Calculated properties

According to rev-vdW-DF2, the band of the Si-O stretch of OH bonded to Si (mixed with the motion of the slab's own bonds; 2 modes per cell) at the reacting site after the step O-H* + Si(nPr)Cl3 → O-Si(nPr)Cl2* + HCl on OH-terminated α-cristobalite SiO2(101) with 4.9 single Si-OH groups per nm² (slab model with a cell area of 1.6 nm²) (remark: the product may have lower forms) has an average length of the stretching bonds of 1.631 angstrom.

According to DFT (PBEsol), the band of the O-H stretch of OH bonded to Hf (one mode per cell) at the reacting site before the step O-H* + TiCl4 → O-TiCl3* + HCl on OH-covered monoclinic HfO2(-111) (2.3 terminal OH nm⁻², 2.3 bridging OH nm⁻²) (slab model with a cell area of 1.3 nm²) has an average length of the stretching bonds of 0.972 angstrom.

At the DFT (PBEsol) level, the band of the O-H stretch of weakly hydrogen-bonded OH bonded to three La (the lower in wavenumber of 2 such; one mode per cell) at the reacting site before the step O-H* + O-HfCl3* → (O)2HfCl2* + HCl (earlier: HfCl4 binds at O-H and loses Cl as HCl) on La2O3(0001) (hexagonal, hydroxylated, 10.0 OH/nm²) (slab model with a cell area of 1.2 nm²) (remark: one of several forms of this termination) shows an average length of the stretching bonds of 0.984 angstrom.

According to rev-vdW-DF2, the band of the O-H stretch of weakly hydrogen-bonded OH bonded to two Al (the lower in wavenumber of 2 such; one mode per cell) at the reacting site before the step O-SiMe3* + ZnEt2 → O-ZnEt* + SiMe3Et (earlier: SiMe3(NMe2) binds at O-H and loses NMe2 as HNMe2) on hydroxylated α-Al2O3(0001) surface with 15.3 bridging OH groups per nm² (slab model with a cell area of 1.4 nm²) has an average length of the stretching bonds of 0.968 angstrom.

According to r2SCAN+rVV10, the band of the C-H stretch of CH3 bonded to N (the lower in wavenumber of 2 such; 2 modes per cell) at the reacting site before the step NMe2* → MeN=CH2* + H* (earlier: NMe2 is adsorbed alone) on clean (110) surface of molybdenum (slab model with a cell area of 1.1 nm²) has an average length of the stretching bonds of 1.105 angstrom and a longitudinal interatomic force constant (Cartesian IFC) of the bond of 25.7 eV/Å².

At the rev-vdW-DF2 level, the band of the Mo-F stretch of F bonded to Mo and Ru (the higher in wavenumber of 2 such; one mode per cell) at the reacting site after the step MoF6 → MoF5* + F* on bare Ru(0001) (1.0 nm² cell) (remark: the product may have lower forms) shows an average length of the stretching bonds of 1.993 angstrom.

According to DFT (PBEsol), the band of the Al-N stretch of NH2 bonded to Al (mixed with the motion of the slab's own bonds; rock of NH2 bonded to Al; 4 modes per cell) at the reacting site before the step N-H* + Hf(NMe2)4 → N-Hf(NMe2)3* + HNMe2 on AlN(10-10) with 1 ML NH2 atop surface Al and 1 ML H atop surface N (one per site) (slab model with a cell area of 0.9 nm²) has an average length of the stretching bonds of 1.843 angstrom.

At the DFT (PBEsol) level, the band of the antisymmetric Si-C stretch of CH3 bonded to Si (mixed with the rock of CH3 bonded to Si; the lower in wavenumber of 2 such; 2 modes per cell) at the reacting site after the step SiMe3Cl → SiMe3* + Cl* on pristine TiN(100) (slab model with a cell area of 1.2 nm²) (remark: the product may have lower forms) shows an average length of the stretching bonds of 1.886 angstrom.